DFT results

* Ga6Al2In4As3Sb9 (Cm, No. 8): r²SCAN ρ_calc 5.319 g/cm3, mean distance to the closest neighbouring atom 2.609 angstrom, cell parameter a 7.546 angstrom, lattice parameter b 13.07 angstrom, cell length c 14.48 angstrom, conventional unit cell angle β 100.0 °
* Si3C (P-4m2), neutral C-on-Si antisite (next to 2 C), under +1.2% of biaxial strain in the (001) plane, 32-atom cell: PBEsol mean outward relaxation of the nearest neighbours around the defect -0.317 angstrom, maximum atomic displacement in the host lattice 0.317 angstrom
* ordered HgSe0.5Te0.5 (Pmc2_1, No. 26), (110) surface plane, d_slab = 3.9 Å: LDA VBM depth below vacuum 5.36 eV
* ordered TiPtGe0.5Si0.5 (R3m, No. 160), biaxial ε_∥ = -0.8% in (0001) ∥ {111}_cubic: HSE06 computed largest energy gap near the Fermi level 1.625 eV, computed gap between the highest occupied and lowest unoccupied levels 1.625 eV
* In6P3As2Sb (P-4m2, No. 115), neutral missing indium atom (site 2 of 3), simulation box of 24 atoms: PBEsol computed gap between the highest occupied and lowest unoccupied levels 0.000 eV
* CaF2-type cobalt disilicide, neutral interstitial nitrogen, 24-atom simulation cell, Si-rich chemical potentials: PBE defect formation enthalpy ΔH_f 1.62 eV
* Si5C (I-4m2, No. 119), neutral missing silicon atom (site 1 of 3), 30-atom simulation cell, Si-rich chemical potentials: RPBE (remark: doubtful: it includes the strain energy of another functional's geometry) defect formation enthalpy ΔH_f 0.16 eV
* molybdomenite (lead(II) selenite), two-dimensional crystal, 1L nanosheet: vdW-DF2 ΔE_f -0.80 eV/atom